{"formula": "La8Zn2Ga", "sg": "C2/m", "xc": "r2SCAN meta-GGA", "ε1 at 633 nm": -12, "imaginary permittivity ε″ at 633 nm": 26}
{"formula": "CuMo6Te6", "sg": "C2/m", "xc": "r²SCAN+rVV10", "formation energy per atom [eV per atom]": -0.22}